Computed values

According to rev-vdW-DF2, an individual Ag atom on an uncovered RuAl(110) substrate has a shortest distance to an Ru atom at the most stable adsorption site of 2.70 Å, a Δz from the clean surface's topmost atom, at the most stable binding site of 2.21 Å, a Bader charge at the preferred adsorption site of -0.11 e and an adatom local spin magnetic moment, magnitude, by Hirshfeld analysis at the energetically most favorable site of 0.00 μB.

At the r²SCAN with semicore states level, a Ga atom (bonded to 4 O at 1.80 to 1.88 Å) (the higher in coupling of 2 such) in amorphous gallium zinc oxide with an atomic Ga:Zn ratio of 5:1 (defect-free, quenched sample 4) (remark: such values missed their lab check; a learned potential made the glass) shows a C_Q(⁷¹Ga) of 29.5 MHz.

According to PBEsol on r²SCAN geometries, bismuth on the cobalt site in CoSi2 (No. 225) (remark: not checked against measurements) has a dissolution energy of Bi with elemental bulk Bi and Co as reference states of 5.24 eV.

At the LAK on r²SCAN geometries level, the O atom (of those within 4 Å) whose 1s level changes most at an O vacancy (charge +2) in amorphous gallium zinc oxide with an atomic Ga:Zn ratio of 1:2 (remark: such values missed their lab check; a learned potential made the glass; most sites include a lasting rearrangement of the glass) shows a mean absolute ¹⁷O NQCC (C_Q) for the 6 sites with a first coordination shell of 1 Ga and 2 Zn of 4.62 MHz and a mean absolute ¹⁷O NQCC (C_Q) for the 10 sites with a first coordination shell of 1 Ga and 3 Zn of 3.01 MHz.

According to transition-state theory on RPBE//r²SCAN+rVV10, the ligand transfer Cl* + HCOOH → HCOO* + HCl, which hands HCOO to the added Co atom (originally bonded to 4 Cl) on CoCl2(10-14) with a single CoCl2 unit added (1.49 nm² cell) (remark: r2SCAN+rVV10 missed its lab check on barriers; a lower path may exist; the products lie above the transition state; the saddle may be that of another motion; this method's largest rise lies between other states) has a log10(rate/s⁻¹) per free site, from the gas at 1 Torr and 250 °C of -2.4, a log10(rate/s⁻¹) per free site, from the gas at 1 Torr and 350 °C of -1.8, a log10 of the unimolecular rate constant in s⁻¹ at 150 °C, adsorbed state to transition state of 2.4, a log10 of the unimolecular rate constant in s⁻¹ at 250 °C, adsorbed state to transition state of 4.6 and a log10 of the unimolecular rate constant in s⁻¹ at 350 °C, adsorbed state to transition state of 6.0.

At the r²SCAN on r²SCAN+rVV10 geometries level, a C atom (in C4H10AlO; bonded to 3 H and Al) of the adsorbed product of the step N-H* + AlMe2(OiPr) → N-AlMe(OiPr)* + CH4 on TiN(111) slab capped by a complete layer of NH in place of the next N plane (coverage 1.08 per nm²) (remark: an idealized termination; the product may have lower forms) shows a ground-state q_Bader(C) of -0.69 e.

According to PBEsol on rescaled r²SCAN geometries, a free-standing 0.59 nm thick (001) film of TaAs (I41md) (4 atomic layers, unlike faces with the top one Ta-terminated, with 8.4 H atoms/nm² adsorbed in an ordered layer on the top face) (remark: functionals differ widely on its moments) has a max. site magnetic moment of 0.06 μB, an algebraically smallest magnetic moment on any atom (largest moment defined as positive) of 0.00 μB and a summed site magnetic moments Σm_i per 5-atom cell of 0.08 μB.

According to r²SCAN, the recoil ejection of SiBr from the surface of initially clean Si(100)-p(2×2) (asymmetric dimers) with 0.8 HBr/nm² added (kick along the outward normal to the group SiBr as a whole, which has 3 Si-Si bonds to the surface and whose Si lies 2.09 Å below the highest atom, 1.18 nm² cell at 0 K) (remark: Bader's method divides the host's own bonds unreliably) has an atoms-in-molecules (AIM) charge on the kicked Si before the impulse of 0.49 e and an avg. Bader charge (bonded Si neighbors, pre-kick) of 0.29 e.

At the r²SCAN+rVV10 level, Zr(NEtMe)4 adsorbed on bare C54-TiSi2(001) (coverage 0.64 per nm², intact) (remark: the thin slab distorts; the surface is metastable, as it has a lower form) shows a d_min(C_ads-Ti_surf) of 2.73 Å, a largest change in Zr-N bond length on adsorption of 0.367 Å, a largest change in C-N bond length on adsorption of 0.039 Å and a largest change in C-H bond length on adsorption of -0.017 Å.

At the r²SCAN with semicore states level, an O atom (bonded to 2 In and 2 Zn at 1.99 to 2.22 Å) in amorphous 2:1:3 indium-gallium-zinc oxide (defect-free, quenched sample 3) (remark: such values missed their lab check; a learned potential made the glass) shows a nuclear quadrupole coupling constant C_Q of ¹⁷O of -3.63 MHz.

According to r²SCAN on r²SCAN+rVV10 geometries, a Ta atom (bonded to 5 N, and to O of the surface) of intact adsorbed Ta(NMe2)5 on amorphous Al2O3 with 7.2 OH groups/nm² (coverage 0.45 per nm²) (remark: one small patch, and a learned potential made the glass; the surface is metastable, as it has a lower form; partly dissociated, with a bond stretched by over 18%; at best metastable, as a reacted form is lower; a bond of the surface opens) has a ground-state q_Bader(Ta) of 2.65 e, a q_Bader(Ta) with the core hole (hole charge included) of 2.36 e and a Bader electron gain ΔN of the adsorbate in response to core ionization (overestimates the transferred charge) of 0.15.

At the PBE0-D3(BJ) on r²SCAN+rVV10 geometries level, the reaction Ge-Se + H2O → Ge-OH + H-Se of one molecule with one Ge-Se bond in non-crystalline GeSe2 (at one 2.4 Å bond picked for a low product, with the attacked Ge bonded to 4 Se, and the leaving Se to 1 Se and 1 Ge at an angle of 108° to the bond) (remark: a learned potential made the glass) shows a calculated gamma-point energy gap of the simulation cell before exposure to the molecule of 2.25 eV, a calculated zone-centre energy gap of the cell before the neighbouring molecule reacts of 2.29 eV and a calculated band gap Eg of the simulation cell (Γ point, product) of 2.26 eV.

According to r²SCAN, an O atom (bonded to 3 In; 3.99 Å from the defect) at interstitial H (charge -1; as a hydroxyl; nearest metals In at 2.4 Å, Ga at 2.5 Å, In at 2.5 Å, In at 2.6 Å and Zn at 2.7 Å) in amorphous In-Ga-Zn oxide (In:Ga:Zn = 4:1:1) (remark: such values missed their lab check; a learned potential made the glass; it may ionize in a larger cell; metals trap two of the electrons, and in HSE06 such forms are almost never as stable as charge +1; includes a lasting rearrangement of the glass) has a nuclear quadrupole coupling constant C_Q of ¹⁷O of 3.43 MHz and an electric field gradient asymmetry parameter of 0.51.

According to r²SCAN + one-dimensional multiphonon theory with HSE06 coupling, the complex formed by oxygen on the nitrogen site and a vacancy on the nitrogen sublattice in β-Si3N4 (on the N site with 3 Si neighbours at a mean 1.73 Å and the N site with 3 Si neighbours at a mean 1.74 Å, net spin 0 μB at charge -2 and 1 μB at charge -3) (remark: the repulsion is overstated; such values missed their lab check badly, and real capture can be far faster) has a σn (direct multiphonon, 300 K, q = -2) of 3.4e-21 cm².

According to rev-vdW-DF2 on r²SCAN+rVV10 geometries, one He atom in non-crystalline LaAlO3 (at one cell's bottleneck, in a ring of 3 Al, 1 La and 4 O atoms, centred 2.04 Å from the nearest atom of the undisturbed glass, closest contact He to O 2.20 Å) (remark: not checked against measurements; a learned potential made the glass) has a permeation barrier (highest point on the lowest-barrier path through the glass, relative to the free gas) of 1.14 eV.

According to r²SCAN molecular dynamics, one impact of a neutral 50 eV Ar atom on slab of Si0.5Ge0.5(100)-(2×1) with one Cl at each end of every surface dimer (incident at 75° from the normal, on a line that passes 1.96 Å from Cl 2.0 Å above the top and 1.78 Å from Cl 1.9 Å above the top, slab at 0 K, depths below the host's highest atom, negative above it) (remark: one trajectory, not a mean) has a projectile's kinetic energy 0.8 fs into the simulation of 50.02 eV, a projectile's kinetic energy 5 fs into the simulation of 50.04 eV, a projectile's kinetic energy 9.2 fs into the simulation of 50.07 eV, a projectile's kinetic energy 13.4 fs into the simulation of 50.11 eV, a projectile's kinetic energy 17.6 fs into the simulation of 50.14 eV and a projectile's kinetic energy 21.7 fs into the simulation of 50.16 eV.